{"formula": "amorphous InGaZnO4", "case": "O atom (bonded to 4 Zn; 2.74 Å from the defect) at interstitial H (charge -1; as H on metal; nearest metals Zn at 1.6 Å, Zn at 1.7 Å, Zn at 3.0 Å, Ga at 3.1 Å and Zn at 3.2 Å)", "xc": "r2SCAN", "remark": "not checked against measurements; a learned potential made the glass; usually not the lowest form at this charge; without the cell's charged background, about 0.2 eV higher per unit of positive charge; with the core hole its sign may differ", "initial-state chemical shift of the O 1s binding energy from its mean in the defect-free film [eV]": -0.66, "O 1s binding energy shift in the initial-state approximation, relative to the same atom without the defect [eV]": -0.41}